DFT results

formula; system; theory; remark; result
amorphous Ga-Zn oxide (Ga:Zn = 1:1); "Zn atom (bonded to 3 O and 1 H; to 4 O without the defect; 2.10 Å from the defect) at an O vacancy holding one H (charge +1; as H on metal; the missing O was bonded to 1 Ga and 3 Zn; nearest metals Ga at 1.9 Å, Zn at 2.1 Å, Zn at 2.7 Å, Ga at 2.8 Å and Zn at 3.1 Å)"; LAK on r²SCAN geometries; "such values missed their lab check; a learned potential made the glass"; ⁶⁷Zn quadrupolar coupling constant C_Q 49.7 MHz
amorphous Ga-Zn mixed oxide with a molar Ga-to-Zn ratio of 1:2; "Zn atom (bonded to 5 O; to 4 O without the defect; 3.82 Å from the defect) at interstitial H (charge -1; as H on metal; nearest metals Ga at 1.6 Å, Zn at 1.7 Å, Zn at 2.8 Å, Ga at 3.1 Å and Zn at 3.4 Å)"; DFT-r2SCAN; "such values missed their lab check; a learned potential made the glass; usually not the lowest form at this charge; includes a lasting rearrangement of the glass"; "⁶⁷Zn quadrupolar coupling constant C_Q 18.1 MHz; ηQ 0.37"
amorphous Ga-Zn mixed oxide with a molar Ga-to-Zn ratio of 2:1; "Zn atom (bonded to 4 O; 3.79 Å from the defect) at interstitial H (charge -1; as H on metal; nearest metals Zn at 1.7 Å, Ga at 1.7 Å, Ga at 3.2 Å, Ga at 3.3 Å and Ga at 3.4 Å)"; HSE06 on r²SCAN geometries; "such values missed their lab check; a learned potential made the glass; usually not the lowest form at this charge; includes a lasting rearrangement of the glass"; ⁶⁷Zn quadrupolar coupling constant C_Q -17.7 MHz
amorphous In-Zn mixed oxide with a molar In-to-Zn ratio of 1:2; "Zn atom (bonded to 4 O; 3.93 Å from the defect) at interstitial H (charge +1; as a hydroxyl; nearest metals Zn at 2.4 Å, Zn at 2.5 Å, Zn at 2.6 Å, In at 2.7 Å and Zn at 3.0 Å)"; DFT-r2SCAN; "such values missed their lab check; a learned potential made the glass"; "⁶⁷Zn quadrupolar coupling constant C_Q 24.1 MHz; ηQ 0.22"
amorphous Ga-Zn mixed oxide with a molar Ga-to-Zn ratio of 1:5; "Zn atom (with a share of the trapped electrons; neighbours O at 2.02, 2.03 and 2.24 Å; nearest metal Zn at 2.45 Å; 3.75 Å from the defect) at interstitial H (charge -1; as a hydroxyl; nearest metals Ga at 2.4 Å, Zn at 2.6 Å, Zn at 2.7 Å, Zn at 2.8 Å and Zn at 2.8 Å)"; HSE06 on r²SCAN geometries; "such values missed their lab check; a learned potential made the glass; metals trap two of the electrons, and in HSE06 such forms are almost never as stable as charge +1; includes a lasting rearrangement of the glass"; "⁶⁷Zn quadrupolar coupling constant C_Q 22.2 MHz; ηQ 0.57"
amorphous In-Zn mixed oxide with a molar In-to-Zn ratio of 1:5; "Zn atom (bonded to 4 O; 3.87 Å from the defect) (the higher in coupling of 2 such) at interstitial H (charge +1; as a hydroxyl; nearest metals Zn at 2.4 Å, Zn at 2.4 Å, Zn at 2.6 Å, Zn at 2.6 Å and In at 2.7 Å)"; LAK on r²SCAN geometries; "such values missed their lab check; a learned potential made the glass"; ⁶⁷Zn quadrupolar coupling constant C_Q 27.6 MHz
amorphous In-Ga-Zn-O (In:Ga:Zn = 2:1:3); "Zn atom (bonded to 5 O; 3.39 Å from the defect) at an O vacancy holding one H (charge +1; as H on metal; the missing O was bonded to 1 In and 2 Zn; nearest metals Zn at 1.8 Å, In at 2.0 Å, Zn at 2.6 Å, Zn at 3.4 Å and Zn at 3.4 Å)"; HSE06 on r²SCAN geometries; "such values missed their lab check; a learned potential made the glass"; ⁶⁷Zn quadrupolar coupling constant C_Q 11.3 MHz
amorphous In-Ga-Zn-O (In:Ga:Zn = 2:1:2); "Zn atom (bonded to 5 O; 3.73 Å from the defect) at interstitial H (charge -1; as H on metal; nearest metals Zn at 1.6 Å, In at 1.9 Å, Ga at 3.4 Å, Zn at 3.5 Å and Zn at 3.5 Å)"; DFT-r2SCAN; "such values missed their lab check; a learned potential made the glass; usually not the lowest form at this charge"; "⁶⁷Zn quadrupolar coupling constant C_Q 13.7 MHz; ηQ 0.63"
amorphous In-Zn mixed oxide with a molar In-to-Zn ratio of 2:1; Zn atom (bonded to 5 O at 1.99 to 2.24 Å), undefected host, quenched structure no. 7; HSE06 on r²SCAN geometries; "such values missed their lab check; a learned potential made the glass"; ⁶⁷Zn quadrupolar coupling constant C_Q 11.6 MHz
amorphous In-Zn mixed oxide with a molar In-to-Zn ratio of 1:3; "Zn atom (bonded to 4 O; 2.83 Å from the defect) at an O vacancy (charge 0; the missing O was bonded to 2 In and 1 Zn; nearest metals In at 2.0 Å, In at 2.1 Å, Zn at 2.6 Å, Zn at 2.8 Å and Zn at 3.4 Å)"; DFT-r2SCAN; "such values missed their lab check; a learned potential made the glass; it may ionize in a larger cell"; "⁶⁷Zn quadrupolar coupling constant C_Q 44.5 MHz; ηQ 0.33"
amorphous In-Zn mixed oxide with a molar In-to-Zn ratio of 1:1; Zn atom (bonded to 4 O at 1.95 to 1.99 Å), undefected host, quenched structure no. 5; DFT-r2SCAN; "such values missed their lab check; a learned potential made the glass"; "⁶⁷Zn quadrupolar coupling constant C_Q 12.2 MHz; ηQ 0.63"
amorphous In-Ga-Zn oxide (In:Ga:Zn = 1:3:6); Zn atom (bonded to 3 O at 1.83 to 2.10 Å), defect-free, quenched sample 8; HSE06 on r²SCAN geometries; "such values missed their lab check; a learned potential made the glass; the sign means little, as η is near 1"; ⁶⁷Zn quadrupolar coupling constant C_Q -51.2 MHz
a-InGaZnO4; "Zn atom (bonded to 4 O; 3.80 Å from the defect) at an O vacancy holding one H (charge -1; as H on metal; the missing O was bonded to 3 In; nearest metals In at 1.7 Å, In at 1.8 Å, In at 2.2 Å, Zn at 3.1 Å and In at 3.2 Å)"; DFT-r2SCAN; "such values missed their lab check; a learned potential made the glass; it may ionize in a larger cell; metals trap two of the electrons, and in HSE06 such forms are almost never as stable as charge +1"; "⁶⁷Zn quadrupolar coupling constant C_Q 19.7 MHz; ηQ 0.80"